DFT results

Task: estimate the rev-vdW-DF2 result for monolayer GaTe in the GaSe structure on polar monolayer α-In2Se3 (1×1 on 1×1 cells, the polar layer strained to fit, the polar layer's dipole away from GaSe-type GaTe, which lies on its sixfold side) (remark: not checked against measurements).
Answer: valence band edge of GaSe-type GaTe relative to the vacuum below the polar layer -4.636 eV and conduction band edge of GaSe-type GaTe relative to the vacuum below the polar layer -3.184 eV